DFT results

At the scalar-relativistic PBE0 level, a neutral Kr atom interacting with a neutral In atom in vacuum (lowest state found, referenced to the free atoms) (remark: not checked against measurements) shows a pair interaction energy at an interatomic distance of 0.7 Å of 887.0 eV, a pair interaction energy at an interatomic distance of 0.8 Å of 543.4 eV, a pair interaction energy at an interatomic distance of 0.9 Å of 334.2 eV, a pair interaction energy at an interatomic distance of 1 Å of 211.2 eV, a pair interaction energy at an interatomic distance of 1.1 Å of 138.0 eV and a pair interaction energy at an interatomic distance of 1.2 Å of 92.73 eV.
At the rev-vdW-DF2 level, the transition state of boron in-diffusion at the (110) surface of molybdenum (1.8 × 10¹⁴ B atoms/cm², between the preferred adsorption site and the preferred site up to 2.15 Å below the surface) shows a height h of B above the top atoms of the bare surface of 0.13 Å, a shortest B–Mo distance of 2.09 Å and a Bader charge of the boron atom of -0.73 e.
At the r²SCAN level, the Zr_Hf defect in monoclinic HfO₂ (space group P2₁/c) (charge 0, atom: Hf with 7 O at 2.04 to 2.25 Å, 4.0 Å from the defect) shows a ground-state q_Bader(Hf) of 2.65 e and a shift in the QTAIM atomic charge of Hf from its value in the defect-free crystal of 0.00 e.
At the PBE0-D3(BJ) on r2SCAN+rVV10 geometries level, the reaction Si-F + NH3 → Si-NH2 + HF of one molecule with one Si-F bond in amorphous Si₃₆F₈O₆₈ representing fluorosilicate glass (SiOF) with 7 at.% F (evaluated at one typical 1.58 Å bond, with the attacked Si centre forming one Si–F bond (1.58 Å) and three Si–O bonds (1.61, 1.61, 1.61 Å), and the displaced F linked to 1 Si) (remark: barely checked against measurements; the glass is a bond-switching model; probably about 0.2 eV too low, to judge by coupled cluster on molecules) shows a barrier height ΔE‡ relative to the infinitely separated molecule and glass of 0.84 eV and an E_TS − E(lowest state of the molecule beside the bond) of 1.35 eV.